| Formula | System | Functional | Remark | Result |
|---|---|---|---|---|
| dried amorphous SiO2, with strained, exposed Si and 1.4 free OH per nm² | C atom (in C2H6Al; bonded to 3 H and Al; one of 2 alike) of the adsorbed product of the step O-H* + AlMe3 → O-AlMe2* + CH4, coverage 0.69 per nm² | r²SCAN on r²SCAN+rVV10 geometries | one small patch, and a learned potential made the glass; the surface is metastable, as it has a lower form; the product may have lower forms | Bader atomic charge q(C) in the electronic ground state -0.68 e; atoms-in-molecules (AIM) charge on C with the core vacancy present and its charge counted -1.38 e; gain in QTAIM electron population of the adsorbate due to the core hole (exaggerates the charge transfer) 0.09; difference between the highest and lowest initial-state C 1s shifts of like atoms 0.06 eV |
| HfO2(-111) (monoclinic, hydroxylated, 2.3 terminal OH + 2.3 bridging OH + 2.3 H2O per nm²) | C atom (bonded to 3 H and C; C-C 1.49 Å) of intact adsorbed acetylacetone (enol), adsorbed at a surface density of 0.76 × 10¹⁴ per cm² | r²SCAN on r²SCAN+rVV10 geometries | at best metastable, as a reacted form is lower | Bader atomic charge q(C) in the electronic ground state 0.02 e; atoms-in-molecules (AIM) charge on C with the core vacancy present and its charge counted -1.15 e; gain in QTAIM electron population of the adsorbate due to the core hole (exaggerates the charge transfer) 0.10 |
| clean β-Si3N4(0001) surface | C atom (bonded to O and Mo; C-O 1.15 Å, C-Mo 1.98 Å; one of 3 alike) of intact adsorbed Mo(CO)6, adsorbed at a surface density of 0.67 × 10¹⁴ per cm² | r²SCAN on r²SCAN+rVV10 geometries | the surface is metastable, as it has a lower form; at best metastable, as a reacted form is lower | Bader atomic charge q(C) in the electronic ground state 0.84 e; atoms-in-molecules (AIM) charge on C with the core vacancy present and its charge counted 0.24 e; gain in QTAIM electron population of the adsorbate due to the core hole (exaggerates the charge transfer) 0.42; difference between the highest and lowest initial-state C 1s shifts of like atoms 0.13 eV |
| hydroxylated α-Al2O3(0001) surface with 15.3 bridging OH groups per nm² | C atom (in C8H17Cu2N2; bonded to H, N and 2 C; one of 2 alike) of the adsorbed product of the step O-H* + [Cu(iPr-amd)]2 → O-Cu2(iPr-amd)* + HiPr-amd (iPr-amd = N,N'-diisopropylacetamidinato), adsorbed at a surface density of 0.73 × 10¹⁴ per cm² | r²SCAN on r²SCAN+rVV10 geometries | the product may have lower forms | Bader atomic charge q(C) in the electronic ground state 0.42 e; atoms-in-molecules (AIM) charge on C with the core vacancy present and its charge counted -0.74 e; gain in QTAIM electron population of the adsorbate due to the core hole (exaggerates the charge transfer) 0.12 |